Calculated properties

With RPBE//rev-vdW-DF2, we obtain for RhCl(CO)$_2$_ads + SiCl$_3$_ads → Rh(CO)$_2$_ads + SiCl$_4$_ads over MnP-type RhSi(011) with Si termination (cell axes b < a < c) (remark: this method puts whole depositions too far uphill) a reaction energy with each species adsorbed separately of -0.03 eV.
Calculations on the reaction Si-H + H2 → Si-H + H2 of one molecule with one Si-H bond in hydrogenated amorphous silicon nitride (a-SiN:H, 20 at.% H, Si$_{44}$N$_{62}$H$_{26}$ supercell) (for one typical Si–H bond of length 1.45 Å, with Si bound to 1 H and 3 N and the departing H bound to 1 Si) with r²SCAN+rVV10 (remark: this method missed its lab check on reaction energies; the glass is a bond-switching model; an exchange, so it measures only a rearrangement of the glass) yield an energy of reaction (referenced to the free gas and pristine glass, with the byproduct desorbed to the gas phase, negative when favorable) of 0.00 eV.
With RPBE//rev-vdW-DF2, we obtain for the reaction AlH2(acac)* → AlH(acac)* + H* on Al/Sc-terminated Al3Sc(111) (acac: acetylacetonate) (remark: this method puts whole depositions too far uphill) a reaction energy with each species adsorbed separately of -1.15 eV.
Calculations on the reaction PO* → O* + P* on Ni/Si-terminated NiSi(111) with RPBE//rev-vdW-DF2 (remark: not checked against measurements) yield a reaction energy with each species adsorbed separately of -0.69 eV.
Calculations on the elementary step SiCl$_3$F* → SiCl$_2$F* + Cl* on the Ni-terminated (100) surface of δ-Ni$_2$Si (axes b < a < c) with rev-vdW-DF2 (remark: not checked against measurements) yield a reaction energy with each species adsorbed separately of -1.07 eV.
Calculations on the reaction O-H* + HfCl4 → O-HfCl3* + HCl at a full inhibitor layer of butanethiol (bound by BuSH + OH* → C4H9S* + H2O; 3.1 per nm²), less one molecule per cell, on amorphous Ta$_2$O$_5$ surface bearing 4.7 OH groups per nm² (1.27 nm² periodic slab model) with ωB97M-V//r²SCAN+rVV10 (remark: not checked against measurements; one patch of a glass that a learned potential made; the slab has a lower form) yield an energy of the adsorbed products relative to the separated reactants of -1.09 eV.
Calculations on the reaction O-H* + SnCl4 → O-SnCl3* + HCl on amorphous Si$_2$N$_2$O (1.7 NH$_2$/nm², 3.4 OH/nm², 3.4 NH/nm²) (1.18 nm² periodic slab model) with HSE06-D3(BJ)//r²SCAN+rVV10 (remark: not checked against measurements; its edge-sharing tetrahedra may be unusually reactive; one patch of a glass that a learned potential made; the slab has a lower form) yield an energy of the adsorbed products relative to the separated reactants of -0.50 eV, an overall reaction energy, separated reactants to separated products of -0.22 eV and a gaseous product desorption energy of 0.28 eV.
With r²SCAN+rVV10, we obtain for the reaction Ge (second layer) + Si (top layer) → Ge (top layer) + Si (second layer) (direct exchange between the top two layers; the two bonded atoms swap places directly, with no adatom or vacancy to help) on H-terminated Si(001)-(2×1) under −3.0% biaxial strain (2.22 nm² simulation cell) (remark: not checked against measurements) a reaction energy of 0.09 eV.
Calculations on ring opening of adsorbed cyclo[C(CC)CCHCHCH] to adsorbed CCHCHCHCCC on the mixed Al/Ni-terminated NiAl(110) surface with optB88-vdW//rev-vdW-DF2 (remark: not checked against measurements) yield a reaction energy with each species adsorbed separately of 0.64 eV.
Calculations on the reaction [C2H3O2]* + MoO2Br2 → Br* + [C2H3O2]MoO2Br at a full inhibitor layer of acetic acid (bound by AcOH + NH2* → C2H3O2* + NH3; 4.3 per nm²) on amorphous Si$_3$N$_4$ with surface densities of 4.3 NH$_2$ and 4.3 NH per nm² (1.16 nm² periodic slab model) with optB88-vdW//r²SCAN+rVV10 (remark: not checked against measurements; its edge-sharing tetrahedra may be unusually reactive; one patch of a glass that a learned potential made; the slab has a lower form) yield an energy of the adsorbed products relative to the separated reactants of 0.02 eV.
With optB88-vdW//rev-vdW-DF2, we obtain for bond scission in adsorbed CH$_4$ yielding CH$_3$* + H* on the Si/Ti-terminated (131) plane of the C54 polymorph of TiSi$_2$ (Miller indices for a < b < c) (remark: not checked against measurements) a reaction energy with each species adsorbed separately of 0.35 eV.
With r²SCAN+rVV10, we obtain for the etch step (*Ge)SiF3 + *Ge-F → *Ge + *Ge + SiF4(g) (SiF4 leaving, with a neighbour's F; once the site has reacted with 2 F2; Ge in place of two of the site's Si neighbours) on mono-F-terminated Si(100)-(2×1) (one F bonded to each dimer atom) (in-plane supercell area: 1.18 nm2) (remark: this method missed its lab check on desorption) a ΔE$_r$ for forming the separated products of -0.09 eV and an energy change on desorption of the gaseous product of 0.42 eV.